Simulation summary

When a (10-12)-oriented surface of YMgNi2Sn2 (space group P-3m1) is calculated with PET-MAD, on structures that it relaxed and DFT didn't (remark: on (10−12), nearest to Ni and Sn), the co-adsorption energy of neighbouring NH3 fragments from a machine-learning interatomic potential at its own optimised geometries is -0.51 eV.
When a (100)-oriented surface of Mo6Fe3NiN2 (space group P2_1) is calculated with PET-MAD, on structures that it relaxed and DFT didn't (remark: on (100), N next to Fe and Mo, H to Fe, Mo and Ni), the co-adsorption energy of neighbouring NH3 fragments from a machine-learning interatomic potential at its own optimised geometries is -2.54 eV.